{"formula": "kieserite-type MgSeO₄·H₂O", "sg": "#15", "xc": "r2SCAN", "remark": "with a line 86% as strong at 849 cm⁻¹", "frequency of the most intense Raman mode in the 700–1400 cm⁻¹ range [1/cm]": 901}
{"formula": "Ca2AlNbO6", "sg": "R-3", "case": "window: 700 1400", "xc": "PBEsol", "frequency of the most intense Raman mode in the 700–1400 cm⁻¹ range [1/cm]": 832, "absolute Raman efficiency of the dominant line in the 700–1400 cm⁻¹ window [10⁻⁹ per cm and steradian]": 366.8, "differential Raman cross-section per unit volume summed over all non-LO lines between 700 and 1400 cm⁻¹ [10⁻⁹ per cm and steradian]": 366.8, "area of the dominant Raman band in the 700–1400 cm⁻¹ window normalised to the whole-spectrum area [%]": 41, "frequency of the highest optical mode at q = 0 neglecting LO–TO splitting [1/cm]": 832}